DFT results

bare rutile TiO2(110), ordered monolayer of the phosphonic acid C11H25O3P (R-PO(OH)2 → RPO3H* + H*, R = undecyl, H* on a surface anion) / BEEF-vdW on rev-vdW-DF2 geometries (remark: this kind of calculation missed its lab check; sensitive to the slab's thickness; at one density or more, not every molecule is bonded to the surface; at one density or more, protons moved, so the layer isn't quite the equation's product) / grafting density σ with minimum energy per molecule (σ = 2.61, 3.49 or 5.23): 2.61 molecules/nm²
clean monoclinic WO3(001), ordered monolayer of C6H6O (R-OH → RO* + H*, R = phenyl, H* on a surface anion) / BEEF-vdW on rev-vdW-DF2 geometries (remark: this kind of calculation missed its lab check; at one density or more, protons moved, so the layer isn't quite the equation's product) / coverage Γ with the lowest energy per adsorbed molecule (1.84 or 3.69): 3.69 molecules/nm²